DFT results

r²SCAN+rVV10 predicts that Ti ad-cluster of 5 atoms on Pt(111) (unreacted with the surface) (remark: this method missed its lab check; a larger cell may hold a lower, longer shape; the program warned about an electronic state) has a total energy difference, heaped or upright configuration minus flat-lying configuration of 1.87 eV.
HSE06+D3(BJ)//r²SCAN+rVV10 predicts that a 4-atom Sn cluster on β-Si3N4(10-10) with 4.5 NH2 and 4.5 NH per nm² (unreacted with the surface) (remark: the same calculation in r2SCAN+rVV10 missed its lab check; may include a change of the surface itself; the flat form isn't level) has a total energy difference, heaped or upright configuration minus flat-lying configuration of -0.03 eV.
rev-vdW-DF2 predicts that a 4-atom Re cluster on bare AlN(10-10) (unreacted with the surface) (remark: the same calculation in r2SCAN+rVV10 missed its lab check) has a total energy difference, heaped or upright configuration minus flat-lying configuration of 0.71 eV.
r²SCAN+rVV10 gives 4-atom Re cluster on a free-standing MoS₂ monolayer with 1/16 of the top-layer S atoms removed (unreacted with the surface) (remark: this method missed its lab check; rests on an intact structure that is metastable against reacting with the surface; the flat form isn't level) a total energy difference, heaped or upright configuration minus flat-lying configuration of -1.53 eV.
PBEsol gives a 4-atom tin cluster adsorbed on θ-TaN(0001) whose next N sites are all filled by NH (unreacted with the surface) (remark: the same calculation in r2SCAN+rVV10 missed its lab check; a lower flat form between the capping groups may have been missed; an idealized termination) a total energy difference, heaped or upright configuration minus flat-lying configuration of -0.07 eV.
rev-vdW-DF2 predicts that a 3-atom Ir nucleus on F-covered α-Al₂O₃(0001) with an areal density of 15.3 bridging F atoms per nm² (unreacted with the surface) (remark: the same calculation in r2SCAN+rVV10 missed its lab check) has a total energy difference, heaped or upright configuration minus flat-lying configuration of -0.12 eV.
PBEsol predicts that Co3 supported on trimethylsilylated α-cristobalite SiO₂(101) with OSiMe3 and OH surface densities of 2.4 and 2.4 nm⁻², respectively (unreacted with the surface) (remark: the same calculation in r2SCAN+rVV10 missed its lab check; may include a change of the surface itself; an atom lies within the surface; rests on an intact structure that is metastable against reacting with the surface; the flat form isn't level) has a total energy difference, heaped or upright configuration minus flat-lying configuration of -0.04 eV.
PBEsol predicts that a 6-atom Mg cluster on bare InP(110) (unreacted with the surface) (remark: the same calculation in r2SCAN+rVV10 missed its lab check; a larger cell may hold a lower, longer shape; the flat form isn't level) has a total energy difference, heaped or upright configuration minus flat-lying configuration of 0.57 eV.